Within MS-PBEl, W4GeSi7 (P4mm) is found to have a density of states within about 0.4 eV of the Fermi level of 0.134 states/eV per atom.